crystal & space group & functional & remark & ΔHf [eV/atom] \\
\hline
BeOsSi & I4mm, no. 107 & RPA@r²SCAN & - & -0.47 \\
Pb3HgSTe3 & R3m, no. 160 & optB86b-vdW & doubtful: it includes the strain energy of another functional's geometry & -0.34 \\